Relaxed structures from a DFT study of interstitial O near the interface of amorphous HfO2 on amorphous In3GaZn2O8

They can include metastable forms and reference structures, such as a clean host or a free molecule. Learned potentials proposed many of the starting structures, and made any amorphous part.

A periodic cell (Ga10Hf40In30O161Zn20, charge +1, net moment 1 μB), relaxed in r2SCAN:
261
Lattice="11 0 0 0 11 0 0 0 26.6804" pbc="T T T"
In 1.754 9.234 0.216
O 4.364 5.714 0.342
O 5.158 10.922 0.499
Ga 0.821 4.074 0.747
O 3.466 8.215 0.722
In 9.622 1.811 0.919
O 10.503 5.416 0.91
Zn 5.216 1.793 1.088
O 0.353 7.82 1.124
O 7.003 5.221 1.417
Zn 6.801 7.179 1.404
O 7.657 9.885 1.427
O 8.796 7.354 1.545
In 9.822 9.38 1.762
O 0.605 2.583 1.905
O 0.803 10.205 1.903
In 1.939 0.96 1.954
O 1.89 5.033 2.016
In 4.792 9.448 1.978
In 3.591 6.423 2.116
In 8.886 5.273 2.346
O 7.076 9.04 2.323
O 3.636 2.137 2.402
Ga 0.688 6.467 2.405
O 9.323 0.401 2.486
Zn 5.901 4.105 2.515
O 6.476 2.295 2.571
Zn 7.353 0.542 2.696
O 9.179 3.208 2.723
O 5.268 7.495 2.796
O 3.162 10.41 2.973
Zn 3.019 3.725 3.331
O 2.077 7.345 3.273
O 4.554 4.956 3.508
O 5.789 10.7 3.571
O 10.453 5.977 3.671
In 1.568 9.254 3.744
Zn 4.253 0.868 3.859
O 10.268 9.087 3.881
In 0.006 3.335 3.979
Zn 7.862 2.619 4.051
O 7.824 5.587 4.218
O 0.713 1.252 4.276
In 9.965 0.113 4.551
In 5.696 6.545 4.696
In 9.19 7.397 4.684
O 1.838 3.917 4.808
O 7.996 0.701 4.871
O 7.224 8.033 4.999
In 6.608 9.905 5.375
O 3.505 1.349 5.507
O 9.728 3.622 5.59
O 7.021 3.106 5.716
O 3.784 6.904 5.694
O 1.84 9.306 5.79
Ga 8.031 4.688 5.882
In 2.578 5.246 6.244
In 1.54 1.171 6.253
O 6.275 5.503 6.396
O 4.722 9.703 6.363
O 10.651 0.047 6.537
O 9.874 7.966 6.554
Ga 3.334 8.46 6.564
Ga 4.245 0.412 6.935
Zn 5.462 3.58 6.921
In 7.613 1.437 6.957
Zn 0.307 9.174 7.006
O 7.481 10.371 7.202
O 5.559 1.568 7.434
O 8.825 5.338 7.426
O 3.788 4.231 7.536
O 0.969 5.537 7.464
In 10.545 3.976 7.658
O 2.709 0.305 7.909
O 0.838 2.273 7.925
Ga 9.127 7.077 7.944
O 9.063 2.335 8.077
Zn 6.326 6.081 8.199
O 2.82 8.09 8.293
In 10.296 0.585 8.578
O 7.515 7.57 8.747
O 6.316 4.09 8.818
O 0.483 9.769 8.874
Zn 1.441 6.716 8.98
In 7.019 9.691 9.105
O 10.398 7.032 9.284
Zn 2.11 1.958 9.371
Zn 5.411 1.318 9.454
In 2.616 9.804 9.539
In 4.295 4.466 9.594
O 4.966 10.383 9.587
O 7.284 1.198 9.704
O 9.043 10.035 9.736
In 7.999 3.361 9.766
O 10.022 4.249 9.794
O 5.252 6.439 9.839
O 3.973 2.442 9.894
O 2.622 5.655 10.24
Ga 10.498 8.802 10.27
O 10.419 1.213 10.526
O 2.296 0.467 10.745
O 1.32 8.024 10.723
Ga 9.784 5.913 10.782
In 6.992 7.072 11.02
In 3.73 7.208 11.11
O 1.64 2.973 11.196
O 7.988 5.266 11.17
O 6.641 9.104 11.178
In 8.522 0.569 11.265
O 9.154 7.667 11.336
In 10.59 3.045 11.597
O 3.532 9.172 11.597
Ga 5.141 10.134 11.571
O 8.479 2.697 11.776
Zn 0.752 0.394 11.86
In 3.548 1.926 11.941
O 4.048 4.09 12.08
In 2.015 4.801 12.118
O 10.789 9.704 12.086
O 5.426 0.899 12.226
O 10.852 5.247 12.182
O 5.372 6.78 12.544
In 1.329 8.36 12.802
Zn 8.043 4.224 12.908
In 9.117 8.801 13.11
O 8.061 10.705 13.056
O 10.804 1.52 13.159
O 2.573 6.604 13.198
Ga 4.975 5.115 13.26
O 2.596 1 13.576
O 5.197 9.864 13.677
O 6.387 4.108 13.798
O 10.697 7.516 13.887
O 1.219 3.941 13.967
Zn 5.859 8.056 13.991
O 7.709 7.692 14.064
Hf 6.353 0.43 14.222
Zn 3.373 10.374 14.34
O 9.188 4.608 14.418
Hf 10.966 5.603 14.388
Zn 9.765 0.727 14.679
Hf 1.171 2.042 14.694
O 2.229 8.779 14.692
O 4.305 5.302 14.998
O 5.191 1.941 15.091
Hf 3.136 6.995 15.349
O 8.069 0.446 15.407
O 0.471 10.954 15.384
Zn 8.279 6.715 15.566
O 10.42 2.434 15.67
O 4.891 7.984 15.68
Hf 5.808 3.907 15.768
O 1.483 5.929 15.844
O 2.455 2.384 16.23
O 5.842 10.769 16.178
O 9.994 5.964 16.267
O 3.107 10.727 16.296
O 7.472 2.816 16.383
Hf 9.245 3.873 16.431
O 6.938 5.461 16.386
Hf 1.353 9.749 16.662
Hf 4.331 1.215 16.842
O 7.641 7.954 17.047
Hf 5.814 8.947 17.204
Hf 7.787 0.932 17.326
O 4.643 3.425 17.349
O 2.517 7.835 17.309
O 10.804 8.3 17.375
O 0.141 4.123 17.595
Hf 0.644 6.429 17.663
O 9.486 10.694 17.663
Hf 2.023 3.326 17.914
O 9.242 2.088 18.249
O 8.621 4.655 18.221
O 5.934 1.286 18.31
Hf 9.043 8.818 18.329
Hf 7.07 6.029 18.35
O 5.303 7.396 18.431
O 4.492 9.908 18.54
O 7.227 10.041 18.518
O 1.293 10.674 18.479
O 3.359 1.886 18.679
O 2.19 5.192 18.729
O 0.892 2.144 19.127
Hf 10.487 0.569 19.229
Hf 3.579 8.15 19.327
Hf 5.229 3.009 19.428
Hf 10.053 3.683 19.425
O 5.977 4.827 19.364
O 10.68 5.875 19.509
O 8.348 7.196 19.486
O 1.469 7.72 19.736
O 10.008 9.483 20.007
Hf 5.915 10.724 20.036
Hf 2.507 0.666 20.084
O 6.826 2.436 20.482
Hf 1.527 5.782 20.642
O 4.521 1.049 20.735
O 9.823 1.945 20.705
O 8.724 4.511 20.733
O 3.617 6.615 20.667
O 2.732 9.695 20.729
O 5.132 9.077 20.946
O 0.644 0.184 21.008
O 0.486 3.997 21.045
O 4.273 3.697 21.131
Hf 9.305 6.355 21.127
Hf 0.711 9.073 21.187
O 7.385 10.704 21.355
O 2.299 1.927 21.712
O 0.109 6.982 21.892
Hf 7.489 3.481 21.96
Hf 0.317 2.147 22.068
O 8.028 7.617 22.08
Hf 4.396 5.495 22.194
O 6.41 5.199 22.376
O 2.267 5.629 22.543
Hf 4.142 2.158 22.638
Hf 3.927 9.126 22.578
Hf 8.219 9.534 22.616
O 1.978 8.558 22.827
O 10.23 9.398 22.795
O 4.156 0.033 23.121
O 8.858 5.38 23.082
O 6.192 2.373 23.231
O 8.911 2.614 23.251
O 4.826 7.352 23.286
O 4.049 4.062 23.625
O 0.6 0.678 23.727
O 0.447 3.252 23.814
Hf 7.241 6.588 23.768
Hf 1.366 6.865 23.82
O 7.225 8.675 24.226
O 8.604 10.908 24.223
Hf 9.74 4.209 24.512
Hf 7.544 1.725 24.634
O 3.214 1.857 24.564
Hf 10.504 10.25 24.677
O 6.123 0.223 24.86
O 10.931 5.912 24.902
O 3.783 9.194 24.879
O 5.774 5.787 25.021
O 2.824 6.323 25.068
Hf 4.131 0.129 25.248
O 0.579 8.508 25.236
Hf 1.18 1.903 25.261
O 8.067 3.511 25.472
O 8.381 6.298 25.472
Hf 3.875 4.285 25.597
Hf 4.51 7.368 25.602
Hf 7.244 9.917 25.952
O 10.873 0.551 26.21
O 10.6 3.125 26.197
O 9.266 9.165 26.202
O 2.167 3.523 26.286
Zn 6.746 4.623 26.284
Hf 9.993 7.113 26.32
O 5.302 3.098 26.354
O 2.427 0.303 26.518
O 7.951 0.946 26.571
O 6.092 8.321 26.633

A periodic cell (Ga10Hf40In30O161Zn20, charge +2), relaxed in r2SCAN:
261
Lattice="11 0 0 0 11 0 0 0 26.6804" pbc="T T T"
In 1.709 9.23 0.221
O 4.371 5.751 0.299
O 5.029 0.085 0.522
Ga 0.846 4.109 0.718
O 3.464 8.265 0.685
O 10.49 5.395 0.9
In 9.689 1.864 0.956
Zn 4.972 1.942 1.083
O 0.372 7.804 1.12
O 7.018 5.324 1.412
Zn 6.908 7.399 1.413
O 7.439 9.644 1.393
O 8.84 7.353 1.587
In 9.644 9.382 1.777
Zn 7.266 0.529 1.853
In 1.869 0.965 1.857
O 0.591 2.639 1.909
O 1.942 5.111 1.927
In 4.818 9.515 1.858
O 0.749 10.211 1.901
In 3.674 6.531 2.069
O 9.249 0.398 2.434
O 3.49 2.24 2.384
O 6.455 2.274 2.416
Zn 5.949 4.126 2.429
In 8.889 5.252 2.351
Ga 0.732 6.489 2.411
O 5.388 7.658 2.734
O 9.126 3.181 2.792
O 3.187 10.465 2.937
Zn 2.98 3.907 3.247
O 2.137 7.378 3.261
O 6.165 10.574 3.301
O 4.621 5.038 3.428
O 10.501 5.944 3.656
In 1.573 9.281 3.709
Zn 3.862 1.048 3.901
O 10.283 9.085 3.873
Zn 7.68 2.307 3.958
In 10.981 3.362 4.004
O 7.881 5.645 4.242
O 5.632 0.444 4.311
O 0.698 1.284 4.288
In 9.972 0.115 4.492
O 1.831 4.032 4.746
In 5.755 6.593 4.654
In 9.236 7.389 4.668
O 7.263 8.102 4.919
O 8.086 0.671 5.024
In 6.722 9.931 5.515
O 3.388 1.477 5.64
O 7.045 3.096 5.663
O 9.794 3.665 5.669
O 3.834 6.931 5.667
Ga 8.095 4.647 5.838
O 1.867 9.338 5.766
In 2.606 5.28 6.216
In 1.465 1.139 6.311
O 6.286 5.49 6.361
O 4.757 9.725 6.396
O 10.634 0.027 6.546
Ga 3.362 8.481 6.544
O 9.896 7.945 6.551
Ga 4.237 0.44 6.925
Zn 5.499 3.595 6.855
In 7.645 1.473 6.983
Zn 0.322 9.17 6.986
O 7.545 10.404 7.336
O 5.571 1.587 7.426
O 8.793 5.329 7.443
O 3.837 4.25 7.492
O 1.023 5.524 7.493
In 10.563 3.987 7.697
Ga 9.137 7.065 7.94
O 2.727 0.286 7.951
O 0.825 2.261 7.981
O 9.081 2.338 8.132
Zn 6.378 6.058 8.179
O 2.823 8.083 8.266
In 10.28 0.56 8.603
O 6.331 4.083 8.795
O 7.529 7.567 8.756
O 0.483 9.755 8.873
Zn 1.457 6.72 8.992
In 7.03 9.678 9.178
O 10.407 7.024 9.282
Zn 5.421 1.31 9.441
Zn 2.127 1.916 9.377
In 2.628 9.778 9.535
In 4.311 4.459 9.559
O 4.983 10.38 9.631
O 7.284 1.229 9.759
In 8.001 3.372 9.783
O 10.04 4.256 9.81
O 5.277 6.422 9.83
O 9.055 10.043 9.802
O 3.981 2.44 9.89
O 2.642 5.638 10.241
Ga 10.512 8.8 10.273
O 10.461 1.199 10.562
O 1.322 7.996 10.705
O 2.315 0.442 10.752
Ga 9.806 5.918 10.788
In 7.005 7.056 11.026
In 3.766 7.18 11.116
O 1.655 2.941 11.219
O 8.008 5.262 11.181
O 6.639 9.082 11.226
In 8.543 0.59 11.299
O 9.177 7.668 11.339
In 10.605 3.055 11.597
O 3.524 9.141 11.601
Ga 5.132 10.121 11.598
O 8.507 2.709 11.792
Zn 0.802 0.413 11.905
In 3.577 1.929 11.944
O 4.058 4.072 12.095
In 2.034 4.783 12.124
O 10.846 9.702 12.101
O 10.877 5.245 12.184
O 5.429 0.891 12.252
O 5.391 6.756 12.549
In 1.355 8.333 12.794
Zn 8.047 4.226 12.92
In 9.149 8.794 13.114
O 8.1 10.704 13.085
O 10.772 1.499 13.171
O 2.592 6.584 13.195
Ga 4.986 5.098 13.272
O 2.546 0.953 13.525
O 5.194 9.851 13.674
O 6.394 4.081 13.804
O 10.715 7.499 13.884
O 1.208 3.901 13.961
O 7.726 7.683 14.048
Zn 5.876 8.047 13.987
Hf 6.346 0.423 14.237
Zn 3.369 10.353 14.336
O 9.203 4.587 14.419
Hf 10.979 5.586 14.39
Zn 9.738 0.683 14.67
Hf 1.171 2.004 14.704
O 2.233 8.761 14.688
O 4.315 5.29 15.007
O 5.178 1.929 15.09
O 8.054 0.422 15.429
Hf 3.144 6.986 15.355
O 0.46 10.944 15.378
O 10.383 2.406 15.64
Zn 8.29 6.722 15.561
O 4.902 7.971 15.67
Hf 5.804 3.894 15.775
O 1.49 5.908 15.836
O 2.444 2.37 16.216
O 5.821 10.754 16.169
O 9.994 5.958 16.265
O 3.092 10.726 16.275
O 7.465 2.8 16.389
Hf 9.225 3.876 16.436
O 6.97 5.435 16.374
Hf 1.35 9.731 16.663
Hf 4.329 1.194 16.846
O 7.643 7.947 17.036
Hf 5.815 8.937 17.197
Hf 7.789 0.925 17.341
O 4.626 3.411 17.344
O 2.512 7.829 17.291
O 10.804 8.295 17.365
O 0.141 4.092 17.563
Hf 0.651 6.426 17.654
O 9.487 10.688 17.663
Hf 2.032 3.319 17.905
O 9.254 2.088 18.231
O 8.628 4.651 18.224
O 5.935 1.272 18.307
Hf 7.067 6.032 18.337
Hf 9.043 8.811 18.325
O 5.309 7.383 18.419
O 4.489 9.904 18.517
O 7.227 10.031 18.513
O 1.292 10.664 18.468
O 3.357 1.869 18.665
O 2.186 5.184 18.707
O 0.897 2.138 19.118
Hf 10.492 0.56 19.226
O 5.991 4.805 19.335
Hf 3.592 8.146 19.338
Hf 5.231 2.992 19.425
Hf 10.071 3.673 19.421
O 10.685 5.861 19.487
O 8.351 7.184 19.473
O 1.479 7.713 19.723
O 10.007 9.477 19.999
Hf 5.91 10.704 20.033
Hf 2.507 0.66 20.076
O 6.826 2.42 20.485
Hf 1.536 5.775 20.629
O 3.624 6.583 20.637
O 4.521 1.041 20.715
O 9.824 1.94 20.698
O 8.734 4.489 20.728
O 2.729 9.694 20.718
O 5.108 9.046 20.909
O 0.644 0.177 20.997
O 0.5 3.989 21.026
O 4.276 3.688 21.114
Hf 9.306 6.341 21.114
Hf 0.711 9.067 21.177
O 7.361 10.676 21.368
O 2.304 1.916 21.703
O 0.108 6.972 21.872
Hf 7.501 3.463 21.963
Hf 0.324 2.14 22.059
O 8.04 7.607 22.064
Hf 4.404 5.487 22.182
O 6.421 5.185 22.353
O 2.273 5.628 22.523
Hf 4.149 2.148 22.625
Hf 3.917 9.134 22.568
Hf 8.228 9.52 22.624
O 1.972 8.555 22.807
O 10.236 9.4 22.787
O 4.212 0.035 23.099
O 8.87 5.362 23.071
O 6.199 2.349 23.247
O 8.895 2.597 23.273
O 4.805 7.358 23.258
O 4.048 4.051 23.602
O 0.608 0.673 23.706
O 0.439 3.252 23.793
Hf 7.269 6.563 23.759
Hf 1.354 6.859 23.8
O 7.274 8.627 24.224
O 8.61 10.9 24.257
O 3.217 1.838 24.539
Hf 9.729 4.198 24.524
Hf 7.52 1.714 24.658
Hf 10.524 10.246 24.67
O 3.761 9.203 24.837
O 6.149 0.178 24.933
O 10.939 5.897 24.895
O 5.77 5.782 24.967
O 2.808 6.3 25.04
Hf 4.137 0.126 25.233
Hf 1.181 1.907 25.232
O 0.596 8.493 25.213
O 8.06 3.493 25.5
O 8.398 6.262 25.477
Hf 4.495 7.371 25.535
Hf 3.871 4.317 25.569
Hf 7.322 9.828 25.971
O 10.857 0.576 26.191
O 10.624 3.137 26.182
O 9.316 9.133 26.187
O 5.308 3.153 26.328
O 2.191 3.498 26.282
Zn 6.777 4.7 26.286
Hf 10.029 7.09 26.332
O 2.384 0.293 26.473
O 6.036 8.302 26.539
O 7.952 0.954 26.665

A periodic cell (Ga10Hf40In30O161Zn20), relaxed in r2SCAN:
261
Lattice="11 0 0 0 11 0 0 0 26.6804" pbc="T T T"
In 1.729 9.228 0.225
O 4.363 5.752 0.302
O 5.02 0.074 0.522
Ga 0.85 4.104 0.718
O 3.495 8.287 0.701
O 10.491 5.379 0.891
In 9.675 1.873 0.956
Zn 5.011 1.937 1.085
O 0.407 7.783 1.1
O 7.016 5.335 1.408
Zn 6.918 7.424 1.409
O 7.452 9.626 1.378
O 8.868 7.338 1.562
In 9.631 9.375 1.777
Zn 7.302 0.525 1.907
In 1.874 0.96 1.874
O 0.595 2.632 1.899
O 1.947 5.113 1.918
In 4.846 9.549 1.922
O 0.756 10.197 1.896
In 3.682 6.545 2.076
In 8.885 5.247 2.346
O 9.28 0.393 2.427
O 3.497 2.244 2.366
O 6.486 2.337 2.355
Ga 0.737 6.485 2.41
Zn 5.946 4.159 2.455
O 5.393 7.662 2.744
O 9.132 3.177 2.789
O 3.181 10.476 2.963
Zn 2.98 3.904 3.238
O 2.138 7.377 3.263
O 6.167 10.613 3.336
O 4.604 5.057 3.438
O 10.502 5.948 3.65
In 1.573 9.279 3.714
Zn 3.882 1.078 3.91
O 10.287 9.075 3.869
Zn 7.614 2.288 3.954
In 10.965 3.358 4.006
O 7.883 5.646 4.233
O 0.699 1.282 4.286
O 5.644 0.555 4.379
In 9.98 0.11 4.486
O 1.82 4.037 4.728
In 5.755 6.609 4.668
In 9.231 7.384 4.671
O 7.27 8.115 4.912
O 8.115 0.682 5.016
In 6.695 9.957 5.462
O 3.358 1.497 5.645
O 7.026 3.101 5.653
O 9.788 3.68 5.669
O 3.819 6.923 5.673
Ga 8.072 4.648 5.84
O 1.854 9.312 5.772
In 2.587 5.268 6.218
In 1.453 1.138 6.323
O 6.296 5.511 6.352
O 4.742 9.707 6.385
O 10.635 0.013 6.543
O 9.89 7.933 6.556
Ga 3.355 8.469 6.554
Ga 4.225 0.429 6.893
Zn 5.473 3.586 6.858
In 7.619 1.47 6.958
Zn 0.316 9.158 6.993
O 7.524 10.395 7.307
O 5.554 1.566 7.421
O 3.812 4.251 7.499
O 8.78 5.318 7.454
O 0.995 5.524 7.48
In 10.548 3.983 7.693
O 2.723 0.271 7.939
Ga 9.126 7.053 7.944
O 0.803 2.252 7.989
O 9.054 2.332 8.116
Zn 6.365 6.048 8.17
O 2.822 8.079 8.281
In 10.245 0.548 8.588
O 6.319 4.075 8.799
O 7.519 7.56 8.757
O 0.47 9.749 8.877
Zn 1.45 6.711 8.979
In 7.01 9.674 9.152
O 10.396 7.014 9.289
Zn 5.397 1.297 9.422
Zn 2.11 1.923 9.384
In 2.616 9.788 9.536
In 4.298 4.452 9.551
O 4.962 10.367 9.634
O 7.261 1.212 9.759
In 7.989 3.35 9.78
O 10.027 4.24 9.815
O 5.262 6.421 9.821
O 9.035 10.019 9.787
O 3.97 2.435 9.893
O 2.636 5.635 10.239
Ga 10.5 8.783 10.273
O 10.416 1.194 10.536
O 1.327 8.001 10.715
O 2.307 0.441 10.767
Ga 9.791 5.9 10.789
In 6.994 7.048 11.008
In 3.748 7.192 11.089
O 1.643 2.952 11.21
O 7.99 5.248 11.177
O 6.627 9.071 11.211
In 8.519 0.571 11.289
O 9.157 7.646 11.343
In 10.597 3.029 11.599
O 3.523 9.14 11.627
Ga 5.131 10.118 11.594
O 8.492 2.693 11.8
Zn 0.75 0.376 11.857
In 3.557 1.915 11.943
O 4.048 4.065 12.099
In 2.024 4.785 12.115
O 10.804 9.68 12.092
O 10.864 5.238 12.189
O 5.426 0.884 12.255
O 5.372 6.755 12.541
In 1.352 8.346 12.794
Zn 8.051 4.221 12.918
In 9.128 8.784 13.11
O 8.065 10.682 13.069
O 10.809 1.5 13.165
O 2.567 6.58 13.213
Ga 4.976 5.095 13.264
O 2.609 0.992 13.585
O 5.202 9.844 13.686
O 6.395 4.097 13.803
O 10.713 7.508 13.89
O 1.225 3.925 13.969
Zn 5.867 8.035 13.98
O 7.717 7.675 14.063
Hf 6.356 0.416 14.224
Zn 3.378 10.362 14.34
O 9.202 4.603 14.421
Hf 10.985 5.595 14.386
Zn 9.774 0.709 14.686
Hf 1.178 2.029 14.691
O 2.239 8.767 14.692
O 4.313 5.288 15.005
O 5.202 1.933 15.098
Hf 3.143 6.981 15.348
O 8.073 0.447 15.409
O 0.477 10.936 15.382
Zn 8.294 6.703 15.563
O 10.427 2.418 15.673
O 4.902 7.967 15.674
Hf 5.816 3.897 15.773
O 1.496 5.909 15.847
O 2.463 2.374 16.226
O 5.847 10.757 16.176
O 10.008 5.958 16.266
O 3.113 10.718 16.294
O 7.483 2.812 16.387
Hf 9.259 3.865 16.428
O 6.946 5.455 16.381
Hf 1.363 9.733 16.66
Hf 4.338 1.203 16.842
O 7.652 7.949 17.037
Hf 5.823 8.935 17.195
Hf 7.795 0.926 17.327
O 4.647 3.417 17.349
O 2.523 7.826 17.3
O 10.812 8.293 17.371
O 0.148 4.11 17.59
Hf 0.654 6.421 17.661
O 9.492 10.687 17.656
Hf 2.032 3.319 17.907
O 8.633 4.649 18.214
O 5.944 1.277 18.307
O 9.247 2.079 18.251
Hf 7.081 6.021 18.343
Hf 9.05 8.811 18.323
O 5.317 7.387 18.424
O 4.501 9.901 18.523
O 7.236 10.031 18.516
O 1.297 10.664 18.471
O 3.366 1.877 18.67
O 2.199 5.185 18.716
O 0.901 2.134 19.118
Hf 10.493 0.561 19.224
O 5.99 4.815 19.349
Hf 3.598 8.145 19.333
Hf 5.241 2.999 19.428
Hf 10.062 3.674 19.423
O 10.688 5.868 19.499
O 8.359 7.187 19.475
O 1.483 7.713 19.727
O 10.01 9.482 19.999
Hf 5.919 10.707 20.032
Hf 2.511 0.662 20.074
O 6.831 2.426 20.492
Hf 1.538 5.776 20.633
O 3.631 6.59 20.644
O 4.527 1.04 20.716
O 9.831 1.938 20.705
O 8.728 4.493 20.725
O 2.737 9.696 20.715
O 5.12 9.051 20.914
O 0.65 0.176 20.996
O 0.501 3.99 21.026
O 4.279 3.689 21.117
Hf 9.31 6.341 21.12
Hf 0.718 9.069 21.176
O 7.369 10.678 21.366
O 2.31 1.917 21.701
O 0.112 6.975 21.877
Hf 7.502 3.467 21.975
Hf 0.33 2.141 22.063
O 8.043 7.607 22.063
Hf 4.407 5.489 22.188
O 6.422 5.188 22.359
O 2.275 5.632 22.525
Hf 4.158 2.146 22.63
Hf 3.925 9.133 22.569
Hf 8.239 9.521 22.624
O 1.98 8.556 22.8
O 10.247 9.397 22.784
O 4.22 0.032 23.099
O 8.87 5.362 23.066
O 6.199 2.349 23.246
O 8.903 2.601 23.273
O 4.816 7.362 23.26
O 4.044 4.05 23.601
O 0.613 0.674 23.702
O 0.444 3.254 23.791
Hf 7.269 6.571 23.77
Hf 1.357 6.866 23.806
O 7.293 8.633 24.218
O 8.623 10.904 24.242
O 3.218 1.831 24.534
Hf 9.73 4.204 24.526
Hf 7.53 1.707 24.669
Hf 10.529 10.246 24.673
O 3.757 9.203 24.838
O 6.152 0.177 24.934
O 10.944 5.899 24.892
O 5.767 5.778 24.969
O 2.809 6.303 25.037
Hf 4.142 0.123 25.243
Hf 1.183 1.902 25.237
O 0.614 8.5 25.208
O 8.056 3.507 25.485
O 8.408 6.26 25.467
Hf 3.874 4.32 25.57
Hf 4.501 7.376 25.55
Hf 7.33 9.833 25.995
O 10.861 0.573 26.186
O 10.622 3.13 26.174
O 9.328 9.129 26.173
O 5.303 3.143 26.303
O 2.189 3.502 26.27
Zn 6.769 4.689 26.299
Hf 10.032 7.089 26.343
O 2.384 0.299 26.473
O 6.055 8.282 26.501
O 7.966 0.966 26.638
